Computed values

[r2SCAN] BaOs2As2 (space group I4/mmm), face: (0 0 1): {001} Wulff area fraction = 30 %
[r2SCAN] Ca2Sc2InO2 (space group I4/mmm), (001) surface: vacuum work function = 2.96 eV